According to HSE06, GaSn2Sb (I-42d) has a calculated electronic band gap of 0.00 eV.

At the HSE06 level, Sc4Pd2AgIn (R-3m) (remark: doubtful: it includes the strain energy of another functional's geometry) shows a formation energy of -0.71 eV/atom.

According to vdW-DF-cx, the (100) surface of Ga5Al7 (C2/m) (19.7 Å film) (remark: doubtful: it includes the strain energy of another functional's geometry) has a surface energy σ of 0.86 J/m².

According to PBEsol, a (100)-oriented surface of Sn3Ge4 (C2/m, no. 12) (14.1 Å thick hydrogen-passivated film) has an average DOS within approximately ±0.2 eV of the Fermi level of 0.021 states/eV per atom and a surface energy referenced to the bulk and molecular H2 of 0.409 J/m².

At the r2SCAN level, Ge at the Al position (next to 4 P) in Al6P5As (C222, no. 21) (4.17% Ge-doped) (remark: doubtful: the k-mesh, or the interpolation on it, may be too coarse) shows an average nearest-neighbor distance at the 4-coordinate dopant site of 2.373 Å and a ΔV_atom/V_atom of -0.344 %.

At the r2SCAN level, a (110)-oriented surface of GaAgSr2 (P4/mmm, no. 123) (10.8 Å thick film) shows an average distance from each atom to its closest neighbor of 3.199 Å, an extent of the slab's atomic coordinates along the surface normal of 8.508 Å and a closest atom–atom distance of 3.154 Å.

According to HSE06, a (110)-oriented surface of Mo3Ti (Fm-3m, no. 225) (11.0 Å thick film) has a work function φ of 4.55 eV.

According to PBEsol, Al at the Ni position in BiNiTe (Pmn2_1, no. 31) (1-in-8 replacement) has an energy of substitution of 0.43 eV.

At the r2SCAN level, As substituting for N (next to 2 Al and 2 Ga) in Ga2Al2NP3 (Pm) (1 in 4) shows an energy of substitution of -0.28 eV.

According to HSE06, BaTa2O6 (barium metatantalate) (P-31m, no. 162) has a cell parameter a of 5.347 Å and a lattice parameter c of 5.692 Å.

At the v2-sregTM level, a (110) slab of CrMo (thickness ~10 Å, Fe replacing the outermost Cr atoms) (remark: doubtful) shows a highest spin magnetic moment among all atomic sites of 1.572 μ_B.

At the HSE06 level, NaLaTi2O6 (sodium lanthanum titanate) (R3, no. 146) shows a calculated maximum gap around the Fermi energy of 3.815 eV and a calculated occupied-unoccupied gap of 3.815 eV.

At the HSE06 level, GaInSc2N4 (Pmmm, no. 47) shows a calculated maximum gap around the Fermi energy of 1.409 eV and a calculated occupied-unoccupied gap of 1.409 eV.

According to PBEsol, SnMg4Te4Se (Cm, no. 8) (remark: doubtful) has a me* of 0.80 mₑ.

According to PBEsol, a (110)-oriented surface of Mn3Cd2O8 (C2/m, no. 12) (5.0 Å thick film) (remark: not the ground state) has a net magnetization of 0.69 μB/atom.

At the PBEsol level, Cu2Rh3CoMo2 (C222, no. 21) (remark: doubtful: it relaxed to a cell whose proportions differ from the given one's by over 8%) shows a volume per atom of 13.0 Å³ per atom.

At the HSE06 level, a neutral Pb vacancy in double perovskite CoPb2TeO6 (C2/m, no. 12) (30-atom supercell, elemental reference states) shows an energy of formation of 4.29 eV.

At the r2SCAN level, a (010)-oriented surface of SrS3 (strontium trisulfide) (Aea2, no. 41) (8.1 Å thick film) shows a surface energy σ of 0.31 J/m².

At the SOGGA level, AuAgPt3 (Cm, no. 8) shows an average DOS within approximately ±0.4 eV of the Fermi level of 0.892 states/eV per atom.

At the r2SCAN level, Sn at the As position in Cu3K2RbAs2 (R-3m, no. 166) (1-in-8 replacement) shows a cell parameter a of 5.836 Å, a lattice parameter c of 20.87 Å, an average nearest-neighbor distance at the 3-coordinate dopant site of 2.543 Å and a ΔV_atom/V_atom of 2.454 %.

According to PBEsol, AlGa4Sb5 (I-4, no. 82) has a me* of 0.02 mₑ.

At the r2SCAN level, a neutral Ga vacancy (next to 2 Ga) in Ga3PdSr3 (P-1, no. 2) (simulation box of 28 atoms) shows an average DOS within approximately ±0.4 eV of the Fermi level of 0.660 states/eV per atom.

According to HSEsol, Ga at the Zn position (6-fold site) in Zn5Sr (P6/mmm, no. 191) (1-in-30 replacement) has an average DOS within approximately ±0.4 eV of the Fermi level of 0.315 states/eV per atom.

At the r2SCAN level, Fe substituting for Ir in Nb2Ir2GaBi (Fdd2) (1 in 8) shows a cell parameter a of 8.702 Å, a unit-cell parameter b of 8.701 Å, a lattice parameter c of 12.26 Å, an average nearest-neighbor distance at the 8-coordinate dopant site of 2.605 Å and a ΔV_atom/V_atom of -1.109 %.